First-principles data

Compound, Symmetry, Theory, Result
LiAg2CuBr4, Pmn2_1, r²SCAN+rVV10, hole effective mass along the b axis 3.6 m0; hole mass parallel to the c-axis 4.2 m0; hole effective mass along [100] 6.0 m0
PbAl2GeO6, C2/c, r2SCAN, me* at 11° from c 0.77 m0; electron mass in a direction 11° away from the perpendicular to the b–c plane 1.6 m0; electron m* (∥ b) 3.6 m0
Cs4V2O3S4, Pnma, r²SCAN+rVV10, energy spacing of the two uppermost valence bands 0.00 eV
Ba4HfP4, P-43n, r²SCAN+rVV10, ratio of bulk to shear moduli (K/G) 2.36; longitudinal wave speed cL 3.83 km s⁻¹; transverse acoustic velocity 1.99 km s⁻¹; vm 2.23 km s⁻¹; θD 207 K; theoretical minimum κL 0.42 W/(m·K)